| formula | symmetry | method | electron band mass [m0] |
|---|---|---|---|
| HgSnS | Pmn2₁ | r²SCAN | 0.35 |
| Rb₂HgGeSe₄ | I4̄2m | GGA-PBEsol | 0.43 |